extra O atom at an interstitial site near the amorphous SiO₂/amorphous InGaZnO₄ interface, distance to interface 2 = 3.0 Å, in a-InGaZnO₄, local coordination 1 In + 1 O at q = +1, 3 In at q = -2 by TASK (remark: one site in one model; shallow levels aren't counted; includes a wider rearrangement of the stack; its depth differs with its charge) → equilibrium trap charge state with E_F at E_v of a-InGaZnO₄ 1 e, defect charge state with the Fermi level at the conduction band edge of amorphous InGaZnO₄ -2 e